Within DFT (r2SCAN), the (111) surface of PbTiO3 in Cmcm is found to have a surface energy per unit area of 0.79 J m⁻².
The (110) surface of Pd6ThO8 in Fm-3m was studied in DFT (r2SCAN) (remark: may be polar), where its surface energy per unit area equals 1.27 J m⁻².
Within DFT (r2SCAN), a (2 1 0) slab of orthorhombic Ta2NbB2 in Cmmm, No. 65 is found to have a surface energy per unit area of 3.60 J m⁻².
The (010) surface of AlNbO3 in Pmn21 was studied in DFT (r2SCAN), where its surface energy per unit area equals 1.46 J m⁻².